Computed values

r²SCAN+rVV10 run on Pd2Pt4Ge3 (Amm2) finished: DOS within ~0.2 eV of EF = 0.220 states/eV per atom